| Formula | Symmetry | Functional | Result |
|---|---|---|---|
| Ag5BiSe5 | C2/m | r2SCAN meta-GGA | abs. cross section per particle volume (small sphere in water, 400–700 nm) 12 μm²/μm³; abs. cross section per particle volume (small sphere in water, 700–1350 nm) 11 μm²/μm³ |
| Al4 Au6 Ca1 | P-6m2 | r2SCAN meta-GGA | reflectivity at 450 nm 62 %; reflectivity at 550 nm 70 %; reflectivity at 633 nm 70 %; reflectivity at 650 nm 71 % |
| Rb4Ge3B6O17 | Cc | r2SCAN meta-GGA | rubidium 4p occupation number per atom 6.0; barycentre of the filled part of the Rb 4p band referenced to the valence band edge E_v -8.85 eV; germanium 4s occupation number per atom 0.6; barycentre of the filled part of the Ge 4s band referenced to the valence band edge E_v -7.88 eV; germanium 4p occupation number per atom 1.0; barycentre of the filled part of the Ge 4p band referenced to the valence band edge E_v -4.60 eV |
| Li4 N3 Ta1 | Ibca | r2SCAN meta-GGA | bulk modulus K 90 GPa |
| Ba2 Ca1 S6 U1 | P2_1/c | r2SCAN+rVV10 | enthalpy of formation -2.08 eV atom⁻¹ |
| Tl2IrBr2F4 | C2/m | r2SCAN+rVV10 | magnetic moment at the Ir site 0.51 μ_B; magnetic moment at the F site 0.06 μ_B |
| Hf5 Sb3 Zn1 | P6_3/mcm | r2SCAN meta-GGA | CIELAB lightness L* 78; CIELAB a* (+ red, − green) 1; colour coordinate b* 6; CIELAB chroma C* 6 |
| Bi1 Se4 Y6 | Cmcm | r2SCAN+rVV10 | avg. Bader charge (Y) 1.47 e; avg. Bader charge (Bi) -2.15 e; avg. Bader charge (Se) -1.67 e |